Simulation summary

| formula | system | method | remark | barrier to migrate 10 Å from its lowest site [eV] |
|---|---|---|---|---|
| one additional Ag atom in an amorphous SiOₓ network with x = 1.5 | q = +1 e, averaged over the simulation cells | PBEsol on r2SCAN geometries | not checked against measurements; the glass is a bond-switching model | 0.47 |
| added Na atom in a-Sc2O3 | q = +1 e, averaged over the simulation cells | DD-PBE0 on r2SCAN geometries | not checked against measurements; a learned potential made the glass; a lower path may be missing | 1.98 |
| Sb interstitial in hydrogenated amorphous silicon (a-Si:H, 10 at.% H) | q = +1 e, averaged over the simulation cells | r²SCAN | not checked against measurements; a learned potential made the glass; a saddle is unconfirmed; a lower path may be missing; the glass settles at the lowest site, which raises the barrier | 3.25 |
| an extra Ir atom in organosilicate glass (SiCOH) with one methyl group to three Si | charge +1, mean over cells | r²SCAN | not checked against measurements; the glass is a bond-switching model; a saddle is unconfirmed; a lower path may be missing; an electronic state is unsure | 4.25 |
| added Ti atom in a-SiO2 | q = 0 e, averaged over the simulation cells | DD-PBE0 on r2SCAN geometries | not checked against measurements; a learned potential made the glass; may be too low, as a lower state was found; a lower path may be missing; a saddle is unconfirmed | 3.05 |
| an extra Sr atom in amorphous SiBCN with 8% H | charge 0, mean over cells | PBEsol on r2SCAN geometries | not checked against measurements; the glass is a bond-switching model; the guest binds to a flaw of the glass in some cells | 2.38 |
| added Ni atom in a-GeO2 | q = +2 e, averaged over the simulation cells | HSE06 on r2SCAN geometries | not checked against measurements; a learned potential made the glass | 1.58 |
| an extra In atom in amorphous Zr2Al2O7 | charge +3, mean over cells | PBEsol on r2SCAN geometries | not checked against measurements; a learned potential made the glass; a lower path may be missing | 3.74 |
| an extra Ag atom in amorphous SiO2 of ordinary density, built by bond switching | charge 0, mean over cells | r2SCAN+rVV10 on r2SCAN geometries | not checked against measurements; the glass is a bond-switching model; a lower path may be missing | 0.66 |
| added Mg atom in a-Ta3N5 | q = +2 e, averaged over the simulation cells | HSE06 on r2SCAN geometries | not checked against measurements; a learned potential made the glass | 3.15 |
| an extra Rh atom in amorphous Nb2O5 | charge +3, mean over cells | DD-PBE0 on r2SCAN geometries | not checked against measurements; a learned potential made the glass | 2.73 |
| interstitial Ti atom in OSG (SiCOH) with two methyl groups per three Si atoms | q = +1 e, averaged over the simulation cells | DD-PBE0 on r2SCAN geometries | not checked against measurements; the glass is a bond-switching model; an electronic state is unsure; a lower path may be missing | 2.69 |
| an extra Sb atom in phosphosilicate glass with one P to eight Si | charge 0, mean over cells | PBEsol on r2SCAN geometries | not checked against measurements; the glass is a bond-switching model; a lower path may be missing | 1.80 |
| added Ti atom in a-Ga2O3 | q = +4 e, averaged over the simulation cells | PBEsol on r2SCAN geometries | not checked against measurements; a learned potential made the glass; a lower path may be missing | 4.72 |
| an extra Rh atom in amorphous Al3O3N | charge +1, mean over cells | DD-PBE0 on r2SCAN geometries | not checked against measurements; a learned potential made the glass | 2.63 |
| an extra Co atom in amorphous Si4O5N2 | charge 0, mean over cells | DD-PBE0 on r2SCAN geometries | not checked against measurements; a learned potential made the glass; charge or spin leaves the guest in some cells; an electronic state is unsure; a lower path may be missing | 2.13 |
| an extra Ga atom in amorphous HfO2 | charge +3, mean over cells | DD-PBE0 on r2SCAN geometries | not checked against measurements; a learned potential made the glass; may be too low, as a lower state was found; a lower path may be missing; a saddle is unconfirmed | 3.74 |
| added Fe atom in a-HfO2 | q = +2 e, averaged over the simulation cells | r2SCAN+rVV10 on r2SCAN geometries | not checked against measurements; a learned potential made the glass; a lower path may be missing | 2.68 |
| added La atom in a-Ta3N5 | q = +3 e, averaged over the simulation cells | r²SCAN | not checked against measurements; a learned potential made the glass; a lower path may be missing | 6.52 |
| an extra Sb atom in amorphous La2O3 | charge +3, mean over cells | DD-PBE0 on r2SCAN geometries | not checked against measurements; a learned potential made the glass; a saddle is unconfirmed; a lower path may be missing; the glass settles at the lowest site, which raises the barrier | 7.20 |
| added Ir atom in a-La2Si2O7 | q = +1 e, averaged over the simulation cells | DD-PBE0 on r2SCAN geometries | not checked against measurements; a learned potential made the glass; a lower path may be missing | 2.89 |
| interstitial Mn in organosilicate glass (SiCOH) with CH2 making up a quarter of the inter-silicon bridges | q = +1 e, averaged over the simulation cells | r²SCAN | not checked against measurements; the glass is a bond-switching model; an electronic state is unsure; a lower path may be missing | 0.87 |
| interstitial Cd atom in porous organosilicate glass (SiCOH) with two methyls per three Si atoms | q = 0 e, averaged over the simulation cells | r²SCAN | not checked against measurements; the glass is a bond-switching model | 0.09 |
| added Rh atom in a-La2Si2O7 | q = 0 e, averaged over the simulation cells | r²SCAN | not checked against measurements; a learned potential made the glass | 1.69 |